vdW-DF-C09 run on rock-salt TiN (Fm-3m), (001) surface, 18.9 Å film (remark: doubtful: it includes the strain energy of another functional's geometry) finished: specific surface energy = 1.83 J/m2
GGA-PBE run on In2Ni (I4/mcm, no. 140), (101) facet, film 8.4 angstroms in thickness (remark: doubtful) finished: average DOS within approximately ±0.2 eV of the Fermi level = 0.562 states/eV per atom
MACE-MPA-0 (machine-learned potential) run on BaF4Pd (I4/mcm, no. 140), H_i[0], supercell size: 24 atoms, reference: pure elements finished: energy of formation = 0.00 eV
GGA-PBEsol run on GeHf3Rh3Si2 (P3, no. 143), As_Si (next to 3 Hf and 6 Rh), sublattice concentration 1/6 finished: a-axis length = 6.479 Å, c = 3.871 Å, doped-site bond distance d_avg, averaged over the 9 nearest neighbours = 2.620 Å, ΔV/V (per-atom volumes) = 0.618 %
PBE+D3 run on Sb2S3 (Pnma), sheet, 1 layer finished: reciprocal of the direction-averaged inverse hole effective mass = 1.047 m_0
GGA-PBEsol run on Al2Au2Pr (P4/nmm, no. 129) finished: magnetic moment = 0.46 Bohr magnetons per atom
TPSS run on Cd5Se4Te (I-4m2, no. 119), (100) facet, film 6.7 angstroms in thickness finished: electron affinity (EA) = 4.03 eV
rev-vdW-DF2 run on Ta2PdS6 (C2/m), sheet, 1 layer finished: cleavage energy Ecl = 0.37 J/m2
GGA-PBEsol run on HfN2Ti (C2/m, no. 12) finished: heat of formation = -1.95 eV per atom
PET-OMat-S (machine-learned potential) run on titanium dioxide (anatase), (110) facet, film 4.0 angstroms in thickness finished: specific surface energy = 1.42 J/m2 [lab value: TiO2 (anatase, I41/amd): mean surface energy 0.7 J/m²]
WC run on hexagonal close-packed lead, (0001) facet, film 14.6 angstroms in thickness finished: average DOS within approximately ±0.2 eV of the Fermi level = 0.628 states/eV per atom
LAK run on PbSSe2Sn3Te (Pmmm, no. 47) finished: heat of formation = -0.36 eV per atom